compound & space group & case & functional & remark & substitutional energy [eV] \\
\hline
TiTa2NbC4 & P4mm & Mo substituting for Ta (site 1 of 2), 1 in 8 & DFT-LDA & doubtful: it includes the strain energy of another functional's geometry & 1.44 \\
β-MoGe2 & I4/mmm & Sn substituting for Ge, 1 in 18 & SevenNet-0 (machine-learned potential) & - & 0.76 \\
Ga$_2$S$_2$Te & I4$_1$md, No. 109 & substitutional selenium on the gallium site ($\mathrm{Se_{Ga}}$), 1 in every 12 substituted & MACE-MPA-0 (machine-learned potential) & - & 2.68 \\
Ga$_5$AlP$_2$As$_4$ & Pmm2, No. 25 & substitutional germanium on the gallium site ($\mathrm{Ge_{Ga}}$) (site 4 of 5), 1 in every 10 substituted & r2SCAN meta-GGA & - & 1.80 \\
Sc$_3$GeN$_2$ & P6$_3$/mmc, No. 194 & substitutional carbon on the nitrogen site ($\mathrm{C_{N}}$), 1 in every 12 substituted & r2SCAN meta-GGA & - & 2.56 \\
SrAu$_8$Ag$_3$ & Cm, No. 8 & substitutional lithium on the silver site ($\mathrm{Li_{Ag}}$) (next to 3 Ag, 12 Au and 1 Sr), 1 in every 9 substituted & DFT (PBEsol) & - & -1.07 \\
Ta4WTe10 & Cm & Bi substituting for Te (site 5 of 10), 1 in 30 & MACE-MPA-0 (machine-learned potential) & doubtful: it includes the strain energy of another functional's geometry & 1.30 \\
UOS & P4/nmm, No. 129 & substitutional bromine on the sulfur site ($\mathrm{Br_{S}}$), 1 in every 8 substituted & DFT (PBEsol) & - & 0.70 \\
Mg2Rh6C & Fm-3m & P substituting for C, 1 in 4 & DFT (PBEsol) & - & -1.13 \\
C15 NbCr2 & Fd-3m & Sn substituting for Cr, 1 in 16 & LAK & doubtful: it includes the strain energy of another functional's geometry & -0.15 \\
WAl$_5$ & P6$_3$22, No. 182 & substitutional iron on the tungsten site ($\mathrm{Fe_{W}}$), 1 in every 6 substituted & DFT (PBEsol) & - & 0.55 \\
In5Ga3Se8 & P3m1 & Al substituting for In (site 5 of 5), 1 in 15 & PET-OMat-S+D3(BJ) (machine-learned potential) & - & -0.46 \\
ZnWF6 & R-3 & Fe substituting for W, 1 in 4 & DFT (PBEsol) & - & -2.90 \\
Zr5Ru & P4/mmm & Ti substituting for Zr (site 3 of 3), 1 in 20 & optB86b-vdW & doubtful: it includes the strain energy of another functional's geometry & 0.24 \\
Mo2Si & I4/mcm & Ta substituting for Mo, 1 in 16 & PET-OMat-S (machine-learned potential) & - & -0.40 \\
VMo$_2$CrO$_6$ & R3, No. 146 & substitutional tungsten on the chromium site ($\mathrm{W_{Cr}}$), 1 in every 4 substituted & DFT (PBEsol) & - & 0.44 \\